Pb2ZrTiO6 (Pmm2) | RPBE (remark: doubtful: it relaxed to a cell whose proportions differ from the given one's by over 8%) | heat of formation: -2.33 eV atom⁻¹